First-principles data

According to OFR2, UPt2In (I4/mmm) (+3% biaxial strain in the (001) plane, other dimensions held) (remark: doubtful: the run may have ended in a false, metastable or unconverged electronic or spin state) has a N(E) within ~0.4 eV of EF of 1.222 states/eV per atom and a largest atomic spin magnetic moment of 1.957 Bohr magnetons. At the rev-vdW-DF2 level, orthorhombic Cu3Ta13 (Amm2) shows a N(E) within ~0.4 eV of EF of 0.905 states/eV per atom. According to HISS, cubic Mn4Co8ZnIn3 (Pm-3m) (under biaxial strain of +1% in the (110) plane) has a N(E) within ~0.4 eV of EF of 0.248 states/eV per atom, a near-EF spin polarization of -15.17 % and a largest atomic spin magnetic moment of 4.106 Bohr magnetons. At the PBEsol level, hexagonal Zr5Ge3 (P63/mcm) (P = 6 GPa) shows a N(E) within ~0.4 eV of EF of 0.508 states/eV per atom. At the GFN1-xTB (tight binding) level, monoclinic HfTi3Se8 (C2/m) (under biaxial strain of +0.75% in the (001) plane) (remark: doubtful: it relaxed to a cell whose proportions differ from the given one's by over 8%) shows a N(E) within ~0.4 eV of EF of 1.648 states/eV per atom, an energy relative to the unstrained structure of 0.734 meV per atom and a mean in-plane stress (negative in compression) of 0.889 GPa. At the PBEsol level, hexagonal Sc3YN2 (P63/mmc) (under biaxial strain of +1.2% in the (0001) plane) shows a N(E) within ~0.4 eV of EF of 0.732 states/eV per atom, an energy relative to the unstrained structure of 3.987 meV per atom and a mean in-plane stress (negative in compression) of 3.139 GPa. At the HSE06 level, Ni7PtSn8 (P-3m1) (-1.5% uniaxial strain along [1-100]) shows a N(E) within ~0.4 eV of EF of 0.343 states/eV per atom, an energy relative to the unstrained structure of 1.279 meV per atom and a σ (uniaxial, tension positive) of -1.636 GPa. According to HSE06, Zr8CuNiGa2 (P422) has a N(E) within ~0.4 eV of EF of 0.924 states/eV per atom. According to r2SCAN, monoclinic Zr4HfAlN6 (C2/m) (+1% (001) biaxial strain, out-of-plane dimension fixed) has a N(E) within ~0.4 eV of EF of 0.256 states/eV per atom, an energy relative to the unstrained structure of 3.440 meV per atom and a mean in-plane stress (negative in compression) of 4.227 GPa. At the r2SCAN level, tetragonal URuGa5 (P4/mmm) shows a N(E) within ~0.4 eV of EF of 0.601 states/eV per atom and a largest atomic spin magnetic moment of 2.311 Bohr magnetons. According to HSE06, Ca3Ag2Sn2As4 (P-3m1) (+1% biaxial strain in the (0001) plane) has a N(E) within ~0.4 eV of EF of 0.088 states/eV per atom. At the r2SCAN level, tetragonal Be12V (I4/mmm) shows a N(E) within ~0.4 eV of EF of 0.189 states/eV per atom, a near-EF spin polarization of -5.59 % and a largest atomic spin magnetic moment of 0.663 Bohr magnetons. At the r²SCAN+SOC level, In12C2P3N (P1) shows a N(E) within ~0.4 eV of EF of 0.245 states/eV per atom. According to v2-sregTM, NbV7B8 (C2) (+2% biaxial strain in the (001) plane) has a N(E) within ~0.4 eV of EF of 0.377 states/eV per atom. At the r2SCAN level, Sr2Cu2O5 (Pbam) shows a N(E) within ~0.4 eV of EF of 0.465 states/eV per atom. According to LDA, cubic LiO2 (Pa-3) (P = 10 GPa) has a N(E) within ~0.4 eV of EF of 1.038 states/eV per atom. At the r2SCAN level, rhombohedral VPt2S6 (R-3) (FM) shows a N(E) within ~0.4 eV of EF of 0.433 states/eV per atom, a near-EF spin polarization of 66.10 % and a largest atomic spin magnetic moment of 1.347 Bohr magnetons. At the vdW-DF3-opt2 level, cubic YScZnIn (P-43m) shows a N(E) within ~0.4 eV of EF of 0.711 states/eV per atom. According to r²SCAN+rVV10, trigonal Fe2Ga2O5 (P-3m1) (AFM, alternating (11-20) planes) has a N(E) within ~0.4 eV of EF of 0.258 states/eV per atom, a largest atomic spin magnetic moment of 3.614 Bohr magnetons and a ΔE relative to the FM-initialized calculation of 98.32 meV per Fe atom. According to r2SCAN, hexagonal La (P63/m) (remark: doubtful: this method may have relaxed the cell to another structure than the given one) has a N(E) within ~0.4 eV of EF of 1.514 states/eV per atom. According to PBEsol, trigonal Li2WF6 (P312) (remark: doubtful: the average over energy may be far from the value at the Fermi level itself, and can even change the other way) has a N(E) within ~0.4 eV of EF of 0.899 states/eV per atom. According to r2SCAN, AgCu2GaS4 (Pmn21) (-3% uniaxial strain along [001], other dimensions held) has a N(E) within ~0.4 eV of EF of 0.651 states/eV per atom, an energy relative to the unstrained structure of 8.022 meV per atom and a σ (uniaxial, tension positive) of -4.436 GPa. At the HSE06 level, Rh4Ni3PtGe4 (P-43m) (at 9 GPa) shows a N(E) within ~0.4 eV of EF of 0.331 states/eV per atom. At the LDA level, trigonal ReMo3S2Se4Te2 (P3m1) shows a N(E) within ~0.4 eV of EF of 0.237 states/eV per atom.